Simulation summary

ωB97X-D3(BJ) gives gaseous Hf(OEt)2 (name: diethoxohafnium) a q_Hirshfeld(Hf) of 0.38 e and a Hirshfeld charge on each ethoxo ligand of -0.19 e.
ωB97X-D3(BJ) predicts that gaseous Hf(NEtMe)2⁺ (doublet, rearranged, cation of: bis(ethylmethylamido)hafnium) has a q_Hirshfeld(Hf) of 0.67 e and a net Hirshfeld spin population at the Hf site of 0.89.
ωB97X-D3(BJ) predicts that gaseous HfCpH⁻ (doublet, anion of: (cyclopentadienyl)hydridohafnium) has a q_Hirshfeld(Hf) of -0.14 e, a sum of Hirshfeld atomic charges over the C5H5 ligand of -0.58 e, a Hirshfeld charge q of the H atom bonded only to the central Hf of -0.28 e, a net Hirshfeld spin population at the Hf site of 0.79, a Hirshfeld spin population of the cyclopentadienyl (Cp) group of 0.21 and a Hirshfeld spin on the terminal H bound directly to the central Hf of 0.00.
ωB97X-D3(BJ) gives gaseous HfH3Cl (name: chlorotrihydridohafnium) a q_Hirshfeld(Hf) of 0.71 e, a charge on each hydrogen atom by Hirshfeld partitioning of -0.18 e and a q_Hirshfeld(Cl) of -0.17 e.
ωB97X-D3(BJ) predicts that gaseous HfCl2(OMe)⁻ (singlet, anion of: dichloro(methoxo)hafnium) has a q_Hirshfeld(Hf) of 0.02 e, a charge on each chlorine atom by Hirshfeld partitioning of -0.36 e and a Hirshfeld charge on the methoxy ligand of -0.31 e.
ωB97X-D3(BJ) gives gaseous HfCp2⁻ (quartet, anion of: bis(cyclopentadienyl)hafnium) (remark: more diffuse functions might bind the anion more) a q_Hirshfeld(Hf) of 0.02 e, a Hirshfeld charge per Cp ligand of -0.51 e, a net Hirshfeld spin population at the Hf site of 1.94 and a Hirshfeld spin population on each cyclopentadienyl ligand of 0.53.
ωB97X-D3(BJ) gives gaseous HfCpCl⁺ (doublet, cation of: chloro(cyclopentadienyl)hafnium) a q_Hirshfeld(Hf) of 0.89 e, a sum of Hirshfeld atomic charges over the C5H5 ligand of 0.22 e, a q_Hirshfeld(Cl) of -0.11 e, a net Hirshfeld spin population at the Hf site of 0.86, a Hirshfeld spin population of the cyclopentadienyl (Cp) group of 0.13 and a net Hirshfeld spin population at the Cl site of 0.01.
ωB97X-D3(BJ) predicts that gaseous HfCl(NH3)⁺ (singlet, cation of: amminechlorohafnium) has a q_Hirshfeld(Hf) of 0.71 e, a q_Hirshfeld(Cl) of -0.09 e and an ammine ligand charge (Hirshfeld) of 0.38 e.